Simulation summary

InRb$_2$CsI$_6$ (space group R3) / DFT-HSE06 / calculated E$_g$^dir: 2.937 eV
Sc4AuCu3 (space group P4/mmm) / DFT-PBEsol / elastic tensor component C$_{33}$: 147.1 GPa / elastic tensor component C$_{44}$: 54.89 GPa / VRH Poisson's ratio: 0.316 / longitudinal sound speed in the polycrystalline material: 4.847 km/s / v$_t$ (polycrystal): 2.514 km/s / elastic-constant Debye temperature T$_D$: 324.8 K
GaInS$_2$ (space group P3m1) / DFT (LDA) / elastic tensor component C$_{13}$: 14.02 GPa / elastic tensor component C$_{33}$: 40.04 GPa / elastic tensor component C$_{44}$: 12.19 GPa / VRH Poisson's ratio: 0.255
InSc$_6$N$_7$ (space group Immm) / DFT-PBEsol / atomic volume: 11.4 Å3/atom
Au2ZrCl6 (space group P-3m1) / DFT (LDA) (remark: doubtful) / direction-averaged optical dielectric constant: 4.545 / orientationally averaged refractive index in the long-wavelength limit: 2.132
ZnHgMg$_2$Te$_4$ (space group R3m) / DFT-PBEsol / elastic tensor component C$_{13}$: 27.22 GPa / elastic tensor component C$_{33}$: 67.48 GPa / elastic tensor component C$_{44}$: 11.54 GPa / VRH Poisson's ratio: 0.345 / longitudinal sound speed in the polycrystalline material: 3.323 km/s / v$_t$ (polycrystal): 1.616 km/s
TaPt2 (space group I4/mmm) / rev-vdW-DF2 / electronic DOS in a window of about ±0.2 eV centered on the Fermi energy: 0.407 states/eV per atom / mean Fermi speed: 5.187 10⁵ m/s / modulus of rigidity (Hill average): 74.94 GPa / Hill Young's modulus E$_H$: 205.5 GPa / elastic tensor component C$_{11}$: 310.5 GPa / elastic tensor component C$_{12}$: 283.4 GPa
SnPdSe$_3$ (space group C2/m) / rVV10 / harmonic mean of the directional hole effective masses: 1.327 m_0 / modulus of rigidity (Hill average): 11.94 GPa / Hill Young's modulus E$_H$: 31.70 GPa / VRH Poisson's ratio: 0.327
Li$_4$K$_2$AsSb (space group Pmm2) / DFT-r2SCAN / calculated E$_g$^dir: 1.175 eV
CdAgCl3 (space group P-31m) / DFT-r2SCAN / effective mass of electrons: 0.35 m_0
La2Ni3Ge (space group R-3m) / DFT-PBEsol (remark: without LO-TO splitting) / top zone-centre optical mode: 210 cm⁻¹
Al$_7$GaSr$_2$ (space group P$\bar{4}$m2) / SevenNet-0 (machine-learned potential) / elastic tensor component C$_{44}$: 13.11 GPa / VRH Poisson's ratio: 0.373 / longitudinal sound speed in the polycrystalline material: 4.542 km/s / v$_t$ (polycrystal): 2.044 km/s / elastic-constant Debye temperature T$_D$: 243.6 K